According to HSE06, Na2PdF6 (P-3m1) (at 5 GPa) has a computed electronic band gap of 3.94 eV. At the WC level, monoclinic BaSrBi2S5 (Cm) shows a computed electronic band gap of 1.36 eV. According to DD-RSH-CAM, trigonal SrVAsO6 (P312) has a computed electronic band gap of 4.58 eV. According to HSE06, tetragonal ordered AlP0.75As0.25 (P-4m2) (+2% biaxial strain in the (001) plane, other dimensions held) has a computed electronic band gap of 2.17 eV.